First-principles data

Task: estimate the r2SCAN result for Pd6CuAs [I4/mmm, #139].
Answer: imaginary dielectric function ε2 (interband only) at 0.5 eV 82, imaginary dielectric function ε2 (interband only) at 0.75 eV 54, imaginary dielectric function ε2 (interband only) at 1 eV 32, imaginary dielectric function ε2 (interband only) at 1.25 eV 27, imaginary dielectric function ε2 (interband only) at 1.5 eV 23 and imaginary dielectric function ε2 (interband only) at 2 eV 18

Task: estimate the r2SCAN result for Y2Pt2In3 [C2/m, #12].
Answer: imaginary dielectric function ε2 (interband only) at 0.5 eV 57, imaginary dielectric function ε2 (interband only) at 0.75 eV 43, imaginary dielectric function ε2 (interband only) at 1 eV 39, imaginary dielectric function ε2 (interband only) at 1.25 eV 29, imaginary dielectric function ε2 (interband only) at 1.5 eV 26 and imaginary dielectric function ε2 (interband only) at 2 eV 16

Q: What does r2SCAN give for CoAuTe2 [R-3m]?
A: The imaginary dielectric function ε2 (interband only) at 3 eV is 11 and the imaginary dielectric function ε2 (interband only) at 5 eV is 8.3.

Task: estimate the r2SCAN result for Mg2HfTaN4 [P2/m, #10].
Answer: imaginary dielectric function ε2 (interband only) at 3 eV 0.52 and imaginary dielectric function ε2 (interband only) at 5 eV 2.9

Q: What does r2SCAN give for Zr2CuAu [P4mm, #99]?
A: The imaginary dielectric function ε2 (interband only) at 0.5 eV is 8.2, the imaginary dielectric function ε2 (interband only) at 0.75 eV is 9.6, the imaginary dielectric function ε2 (interband only) at 1 eV is 24, the imaginary dielectric function ε2 (interband only) at 1.25 eV is 26, the imaginary dielectric function ε2 (interband only) at 1.5 eV is 24 and the imaginary dielectric function ε2 (interband only) at 2 eV is 25.

Q: What does r2SCAN give for V5CrRu2 [I4/mmm]?
A: The imaginary dielectric function ε2 (interband only) at 3 eV is 33 and the imaginary dielectric function ε2 (interband only) at 5 eV is 11.

Q: What does r2SCAN give for NbGe [Cmcm]?
A: The imaginary dielectric function ε2 (interband only) at 0.5 eV is 57, the imaginary dielectric function ε2 (interband only) at 0.75 eV is 35, the imaginary dielectric function ε2 (interband only) at 1 eV is 29, the imaginary dielectric function ε2 (interband only) at 1.25 eV is 27, the imaginary dielectric function ε2 (interband only) at 1.5 eV is 24 and the imaginary dielectric function ε2 (interband only) at 2 eV is 23.

Q: What does r2SCAN give for Sr2Pd4As3P [P-4m2, #115]?
A: The imaginary dielectric function ε2 (interband only) at 0.5 eV is 68, the imaginary dielectric function ε2 (interband only) at 0.75 eV is 44, the imaginary dielectric function ε2 (interband only) at 1 eV is 32, the imaginary dielectric function ε2 (interband only) at 1.25 eV is 29, the imaginary dielectric function ε2 (interband only) at 1.5 eV is 18 and the imaginary dielectric function ε2 (interband only) at 2 eV is 7.6.

Q: What does r2SCAN give for CaMnNiP2 [I-4m2]?
A: The imaginary dielectric function ε2 (interband only) at 0.5 eV is 26, the imaginary dielectric function ε2 (interband only) at 0.75 eV is 23, the imaginary dielectric function ε2 (interband only) at 1 eV is 18, the imaginary dielectric function ε2 (interband only) at 1.25 eV is 21, the imaginary dielectric function ε2 (interband only) at 1.5 eV is 17 and the imaginary dielectric function ε2 (interband only) at 2 eV is 12.

Q: What does r2SCAN give for Y3Rh8Pt [R-3m, #166]?
A: The imaginary dielectric function ε2 (interband only) at 0.5 eV is 76, the imaginary dielectric function ε2 (interband only) at 0.75 eV is 60, the imaginary dielectric function ε2 (interband only) at 1 eV is 52, the imaginary dielectric function ε2 (interband only) at 1.25 eV is 53, the imaginary dielectric function ε2 (interband only) at 1.5 eV is 44 and the imaginary dielectric function ε2 (interband only) at 2 eV is 25.

Task: estimate the r2SCAN result for Ca3Pa2ZrN6 [C2/m, #12].
Answer: imaginary dielectric function ε2 (interband only) at 0.5 eV 14, imaginary dielectric function ε2 (interband only) at 0.75 eV 6.2, imaginary dielectric function ε2 (interband only) at 1 eV 5.9, imaginary dielectric function ε2 (interband only) at 1.25 eV 6.9, imaginary dielectric function ε2 (interband only) at 1.5 eV 3.3 and imaginary dielectric function ε2 (interband only) at 2 eV 1.6

Task: estimate the r2SCAN result for Ca3Mg7Ir4 [C2/m, #12].
Answer: imaginary dielectric function ε2 (interband only) at 3 eV 12 and imaginary dielectric function ε2 (interband only) at 5 eV 2.9

Task: estimate the r2SCAN result for Sc3Ru2Ga [P4/mmm, #123].
Answer: imaginary dielectric function ε2 (interband only) at 0.5 eV 66, imaginary dielectric function ε2 (interband only) at 0.75 eV 25, imaginary dielectric function ε2 (interband only) at 1 eV 12, imaginary dielectric function ε2 (interband only) at 1.25 eV 9.1, imaginary dielectric function ε2 (interband only) at 1.5 eV 16 and imaginary dielectric function ε2 (interband only) at 2 eV 16

Task: estimate the r2SCAN result for Au2GaSn [Pmmn, #59].
Answer: imaginary dielectric function ε2 (interband only) at 0.5 eV 78, imaginary dielectric function ε2 (interband only) at 0.75 eV 54, imaginary dielectric function ε2 (interband only) at 1 eV 52, imaginary dielectric function ε2 (interband only) at 1.25 eV 50, imaginary dielectric function ε2 (interband only) at 1.5 eV 43 and imaginary dielectric function ε2 (interband only) at 2 eV 25

Task: estimate the r2SCAN result for Li4Nd3Ge4 [Immm, #71].
Answer: imaginary dielectric function ε2 (interband only) at 3 eV 14 and imaginary dielectric function ε2 (interband only) at 5 eV 9.9

Task: estimate the r2SCAN result for RhIr4 [I4/m, #87].
Answer: imaginary dielectric function ε2 (interband only) at 0.5 eV 107, imaginary dielectric function ε2 (interband only) at 0.75 eV 70, imaginary dielectric function ε2 (interband only) at 1 eV 49, imaginary dielectric function ε2 (interband only) at 1.25 eV 39, imaginary dielectric function ε2 (interband only) at 1.5 eV 40 and imaginary dielectric function ε2 (interband only) at 2 eV 36